perovskite-type SrTiO₃ in which tin replaces 4 of the titanium atoms in 8 formula units, a single unstressed quasi-random cell by GGA-PBEsol (remark: not checked against measurements) → energy relative to 0.5 perovskite SrTiO3 + 0.5 perovskite SrSnO3 47.4 meV per formula unit
perovskite SrTiO₃/SrSnO₃ (111) superlattice, 2:2 cation layers per repeat, no external stress by HSE06 on r2SCAN+rVV10 geometries (remark: not checked against measurements) → energy relative to 0.5 perovskite SrTiO3 + 0.5 perovskite SrSnO3 57.2 meV per formula unit